Simulation summary

Compound	Symmetry	Case	Method	Remark	Result
TiRuV4W2O20	Pm	+2.4% uniaxial strain along [001], other dimensions held	PET-OMAD-S (machine-learned potential)	-	strain energy 3.374 meV atom⁻¹; uniaxial stress (tension positive) 2.997 GPa
TiZrN2	P2/m, No. 10	under uniaxial strain of +1.2% in the [001] direction	MACE-MPA-0 (machine-learned potential)	-	strain energy 1.397 meV atom⁻¹; uniaxial stress (tension positive) 3.417 GPa
TiMo	Cmmm	-1% biaxial strain in the (001) plane	PET-OMat-S (machine-learned potential)	-	strain energy 1.859 meV atom⁻¹; average in-plane normal stress (+ tensile, − compressive) -1.875 GPa
GaInSc2O6	R3, No. 146	biaxial ε_∥ = +1.5%, (0001) plane	PBE	-	strain energy 5.292 meV atom⁻¹; average in-plane normal stress (+ tensile, − compressive) 4.910 GPa
Mo4FeCoB4	P4/m	+1% biaxial strain in the (110) plane	MACE-MPA-0 (machine-learned potential)	-	strain energy 3.562 meV atom⁻¹; average in-plane normal stress (+ tensile, − compressive) 5.432 GPa
orthorhombic ZnGeN2	Pna2_1, No. 33	[001]–[010] shear strain: +3%	PET-OMAD-S (machine-learned potential)	-	strain energy 2.629 meV atom⁻¹; shear stress 2.479 GPa
TiO2(B)	C2/m, No. 12	under uniaxial strain of +1.5% in the [010] direction	PBEsol	-	strain energy 1.914 meV atom⁻¹; uniaxial stress (tension positive) 3.661 GPa
MgSO	R3m, No. 160	biaxial ε_∥ = +1.6%, (0001) plane	CHGNet 0.3.0 (machine-learned potential)	-	strain energy 2.179 meV atom⁻¹; average in-plane normal stress (+ tensile, − compressive) 1.595 GPa
Cd8Ni3Ir3	C2/m, No. 12	(010)-plane biaxial strain: +2.4%, cell clamped out of plane	PBE	doubtful	strain energy 12.02 meV atom⁻¹
Ni3PtTi4Si4	Pm, No. 6	biaxial ε_∥ = +1.2%, (001) plane	r2SCAN	-	strain energy 4.058 meV atom⁻¹; average in-plane normal stress (+ tensile, − compressive) 3.986 GPa
InGaSb2	P3m1	-3.6% biaxial strain in the (10-10) plane	MACE-MPA-0 (machine-learned potential)	-	strain energy 22.30 meV atom⁻¹; average in-plane normal stress (+ tensile, − compressive) -3.068 GPa
Ag2BaSe2	I4/mmm, No. 139	biaxial ε_∥ = +1%, (001) plane	PBE	-	strain energy 1.071 meV atom⁻¹; average in-plane normal stress (+ tensile, − compressive) 0.758 GPa